Computed values

Compound; Space group; Case; Method; Remark; Net spin moment of the cell [μB]; Largest spin moment on one atom [μB]
AlGa3B2P6; Pm; neutral P-on-Ga antisite (site 3 of 3), 24-atom cell; PBEsol; doubtful; 0.148; 0.024
NbS2Cl2; C2/m; neutral S-on-Cl antisite, 30-atom cell; vdW-DF-cx; -; 0.999; 0.337
In5GaN6; Pmm2; neutral N interstitial, 24-atom cell; PBE; doubtful: the moment doesn't fit the electron count, so bands are partly filled on this k-mesh; 1.5; 0.267
antifluorite Rb2S; Fm-3m; I dopant on a S site (IS), I doping level: 25%; LDA; doubtful; 0.407; 0.041
zinc-blende AlP; F-43m; Zn substituting for Al, 1 in 27; PBE; doubtful; 0.189; 0.012
SnGeTiSiO8; Imm2; P dopant on an O site (PO) (next to 1 Ge, 1 Si and 1 Ti), 1/24 substitution; RPBE; -; 1; 0.717
gamma-AlH3; -; Ge dopant on an Al site (GeAl) (site 2 of 2), Ge doping level: 8.33%; LDA; doubtful; 0.023; 0.002
GeSiC2; P-4m2; In dopant on a Ge site (InGe), 1/8 substitution; LDA; doubtful; 0.359; 0.043
Ga4P3As; Amm2; neutral Ga vacancy (next to 4 P), 32-atom cell; r²SCAN; doubtful: the moment doesn't fit the electron count, so bands are partly filled on this k-mesh; 1.534; 0.214
H2FeO2; -; Ga dopant on a Fe site (GaFe) in a sheet, 1/7 substitution; r²SCAN; doubtful: the moment doesn't fit the electron count, so bands are partly filled on this k-mesh; 23.22; 3.584
In3GaO6; R3; neutral vacancy on the In sublattice (VIn) (site 1 of 3), 40-atom supercell; AM05; -; 3; 0.437
Y2TaNbO8; P2; neutral Nb antisite on the Y site (NbY) (site 2 of 2), 24-atom supercell; PBEsol; -; 2; 0.697